DFT results

- Mn4NbW (F-43m), neutral W_{Mn}, 24 atoms per supercell: DFT (r2SCAN) mean outward shift of the defect site's first shell of neighbours 0.035 Å, largest shift of a host atom 0.054 Å
- BiLa2Pd2 (P4/mbm), neutral V_{Pd}, 30 atoms per supercell: DFT (r2SCAN) mean outward shift of the defect site's first shell of neighbours -0.034 Å, largest shift of a host atom 0.238 Å
- antiperovskite HNa3Te, neutral V_{Te}, 40 atoms per supercell: DFT (r2SCAN) mean outward shift of the defect site's first shell of neighbours -0.001 Å, largest shift of a host atom 0.002 Å
- Ag2Si2Tb (I4/mmm), neutral V_{Tb}, 25 atoms per supercell: DFT (PBEsol) mean outward shift of the defect site's first shell of neighbours -0.006 Å, largest shift of a host atom 0.036 Å
- Y5NiPb3 (P63/mcm), neutral Pb-on-Y antisite (8-fold site), 36-atom cell: DFT (r2SCAN) mean outward shift of the defect site's first shell of neighbours 0.034 Å, largest shift of a host atom 0.132 Å
- BaBiSbZn (C2/m), neutral Sb_{Bi}, 32 atoms per supercell: DFT (r2SCAN) mean outward shift of the defect site's first shell of neighbours -0.030 Å, largest shift of a host atom 0.031 Å
- AlFe6Sn (P4/mmm), neutral V_{Sn}, 32 atoms per supercell: DFT (PBEsol) mean outward shift of the defect site's first shell of neighbours -0.131 Å, largest shift of a host atom 0.274 Å
- iridium (C2/m), neutral V_{Ir} (site 1 of 2), 27 atoms per supercell: DFT (r2SCAN) mean outward shift of the defect site's first shell of neighbours -0.049 Å, largest shift of a host atom 0.064 Å